Compound	Space group	System	Method	Remark	Result
amorphous phase of In-Ga-Zn-O with 3:1:2 cation stoichiometry	-	In atom (bonded to 5 O and 1 H; to 6 O without the defect; 2.06 Å from the defect) at an O vacancy holding one H (charge -1; as H on metal; the missing O was bonded to 1 In and 2 Zn; nearest metals Zn at 1.8 Å, Zn at 2.0 Å, In at 2.1 Å, In at 3.3 Å and Ga at 3.4 Å)	LAK on r2SCAN geometries	such values missed their lab check, which had only other elements; a learned potential made the glass; it may ionize in a larger cell; metals trap two of the electrons, and in HSE06 such forms are almost never as stable as charge +1	indium-115 quadrupolar coupling C_Q -197 MHz
TaSi2	P6222	interstitial S, another low site, S next to 4 Si and 3 Ta, host Si displaced off the lattice sites, 0.83 Å from the nearest ideal Si site	r²SCAN	-	smallest ħω of the three localized S modes in a rigid host lattice 35 meV; second-lowest of the three local vibrational mode energies of S (host atoms fixed) 43 meV; highest S vibrational frequency ħω in the rigid-lattice approximation 54 meV
bixbyite Dy$_2$O$_3$	-	Re on the Dy site, site 8a, first coordination shell 6 × O, average site–O distance 2.28 Å	DD-RSH-CAM	-	zero-phonon line energy E$_{ZPL}$ for capture of an electron by the defect with charge +2 3.76 eV; E$_{rel}$ (e⁻ capture at q = +2) 1.10 eV; average phonon energy for electron capture in charge state +2 82 meV; lower bound on the electron–phonon coupling strength (Huang–Rhys S) for electron capture at defect charge +2 13.4; classical barrier for electron capture by multiphonon emission at a center of charge +2 1.62 eV; free-to-bound emission peak (radiative electron capture, initial q = +2) 2.66 eV
c-Si	-	defect pair of a substitutional Pt impurity and a substitutional N impurity, energetically preferred configuration in each charge state	DD-r2SCAN	-	lowest principal value of the defect elastic dipole, q = +1, Fermi energy at the valence-band maximum (expansion positive) -24.4 eV; elastic dipole P$_{mid}$ (intermediate eigenvalue, positive for outward expansion of the crystal), charge +1, E$_F$ = VBM -24.4 eV; most positive principal value of the elastic dipole tensor for charge state +1, Fermi level pinned at the VBM (positive for an expansive defect) -1.6 eV
α-cristobalite SiO2(101) with 4.9 single silanols per nm²	-	reaction O-Zr(C5H5)(NMe2)2* + NH3 → O-Zr(NH2)(NMe2)2* + CpH (co-reactant's ligand exchange; following O-H* + ZrCp(NMe2)3 → O-Zr(C5H5)(NMe2)2* + HNMe2; the grafted Zr is bonded to one O of the surface), 1.63 nm² cell	transition-state theory on HSE06-D3(BJ)//r2SCAN+rVV10	r2SCAN+rVV10 missed its lab check on barriers; a barrierless path may exist; a higher saddle may lie on the way; the products lie above the transition state	log10 of the pseudo-first-order rate constant (s⁻¹) for reaction of a free site with the gas at 1 Torr and 100 °C -9.2; log10 of the pseudo-first-order rate constant (s⁻¹) for reaction of a free site with the gas at 1 Torr and 200 °C -6.6; log10 of the pseudo-first-order rate constant (s⁻¹) for reaction of a free site with the gas at 1 Torr and 300 °C -4.9; log10 of the pseudo-first-order rate constant (s⁻¹) for reaction of a free site with the gas at 1 Torr and 400 °C -3.7; base-10 log of the elementary-step rate constant, in s⁻¹, from the adsorbed initial state at 100 °C -7.1; base-10 log of the elementary-step rate constant, in s⁻¹, from the adsorbed initial state at 200 °C -2.8
cubic Y2O3	Ia-3	Ca on Y's site next to a vacancy of O, charge 0, spin 1/2, on the Y site with 6 O at a mean 2.28 Å, about C1 symmetry, nucleus: O with 4 Y at 2.25 to 2.32 Å, 4.54 Å from the atom with the most spin	DD-PBE0 on HSE06 geometries	-	¹⁷O isotropic hyperfine coupling constant -9.49 MHz; axial component of the ¹⁷O hyperfine tensor, (A∥ − A$_{iso}$)/2 -2.42 MHz; C$_Q$(¹⁷O) 0.55 MHz; net spin within the atom's Voronoi cell 0.037 electrons
amorphous HfO$_2$ surface at a coverage of 6.7 OH per nm²	-	surface O atom (bonded to H and Hf, and to Ta of the adsorbate; donating an H bond to O; 0.1 Å below the adsorbate-free surface's top heavy atom) beside intact adsorbed Ta(NMe2)5, 0.84 nm⁻² coverage	r2SCAN on r2SCAN+rVV10 geometries	one small patch, and a learned potential made the glass; a bond of the surface opens	Bader charge on O in the ground state -1.33 e; Bader charge on O in the core-hole state, including the charge of the hole -0.82 e
hydroxylated wurtzite ZnO(0001), with 5.6 bridging OH per nm²	-	Si atom (in SiH2; bonded to 2 H, and to 2 O of the surface) of reacted SiH2I2 (split into SiH2 (on O) and 2 × I (on Zn)), coverage 0.92 per nm²	r2SCAN+rVV10	the slab has an unscreened polarization field; other products may be lower	shortest Si–H bond 1.48 Å; longest Si–H bond length 1.53 Å; distance from Si to the nearest surface O atom 1.59 Å; max. Si-O bond length (adsorbate-substrate) 1.67 Å; height relative to the topmost heavy atom of the surface before adsorption 1.1 Å
TiN	Fm-3m	V on Ti's site	optB86b-vdW on r2SCAN geometries	not checked against measurements	V impurity formation energy, referenced to bulk V and bulk Ti 1.49 eV
amorphous phase of In-Ga-Zn-O with 1:4:1 cation stoichiometry	-	Zn atom (neighbours O at 1.93, 1.99, 2.14 and 2.32 Å; H at 1.65 Å; nearest metal Zn at 2.65 Å; 1.65 Å from the defect) at interstitial H (charge -1; as H on metal; nearest metals Zn at 1.7 Å, Zn at 1.7 Å, Ga at 2.6 Å, Ga at 3.1 Å and In at 3.3 Å)	HSE06 on r2SCAN geometries	such values missed their lab check; a learned potential made the glass; usually not the lowest form at this charge	⁶⁷Zn NMR quadrupolar coupling parameter C_Q 25.1 MHz; quadrupolar asymmetry 0.29
monoclinic ZrO$_2$	P2$_1$/c	Mo on the Zr site, energetically preferred configuration in each charge state	HSE	not checked against measurements	variation in defect formation energy with Fermi level at the top of the valence band, charge state +2, isotropic volume change of -1.5% -100 meV; variation in defect formation energy with Fermi level at the top of the valence band, charge state +2, isotropic volume change of +1.5% 51 meV; strain-induced shift in formation energy under -2% in-plane biaxial strain on (001), q = +2, E$_F$ = E$_{VBM}$ -488 meV; strain-induced shift in formation energy under +2% in-plane biaxial strain on (001), q = +2, E$_F$ = E$_{VBM}$ 232 meV; formation energy change ΔE$_{form}$ at the VBM for defect charge +2 (uniaxial stress ∥ [100], -1% strain) -100 meV; formation energy change ΔE$_{form}$ at the VBM for defect charge +2 (uniaxial stress ∥ [100], +1% strain) 94 meV
single Sr atom on S-deficient freestanding monolayer 1T-TiS$_2$, with a closest pair of S atoms removed from the top and bottom surfaces	-	at the transition state for crossing the sheet	r2SCAN+rVV10	the spin state depends on the k-mesh	atomic moment of strontium by Hirshfeld analysis 0.02 Bohr magnetons; N↑ − N↓ 4 Bohr magnetons
beryllium diffusion in bulk face-centered cubic rhodium	-	-	GGA-PBEsol	the same calculation in r2SCAN missed its lab check	ΔE$_{sub}$ of Be relative to the most stable Be state there 0.00 eV; E(Be_Rh + V_Rh pair) − E(most stable Be state there) 2.04 eV; ΔE of the Be interstitial or interstitialcy vs. the most stable Be configuration there 1.51 eV
clean (110)-oriented GaAs surface	-	surface As atom (bonded to 3 Ga, and to Ta of the adsorbate; 0.1 Å below the adsorbate-free surface's top heavy atom) beside intact adsorbed Ta(NMe2)5, 0.74 nm⁻² coverage	PBEsol ΔSCF on r2SCAN+rVV10 geometries	its lab check passed, but had no case like this	ΔBE(As 3d5/2) vs. the substrate peak -0.28 eV
surface reaction WOF$_4$(ads) + Si(CH$_3$)$_3$(ads) → WOF$_3$(ads) + SiF(CH$_3$)$_3$(ads) on W(110)	-	-	r2SCAN+rVV10//rev-vdW-DF2	the same calculation in rev-vdW-DF2 missed its lab check; the path may rise further; a lower minimum lies just before the saddle; only an estimate, as no saddle converged; further bonds break past the saddle	barrier height from the separately adsorbed reactants 1.24 eV
ZrSiO4	I41/amd	N on O's site next to a vacancy of O, in the lowest form on its migration path	r²SCAN	a rival form or path lies close; not checked against measurements	relaxation volume in charge state -1 with the Fermi level at the valence band maximum -0.3 Å³; relaxation volume in charge state -1 with the Fermi level at the conduction band minimum -4.7 Å³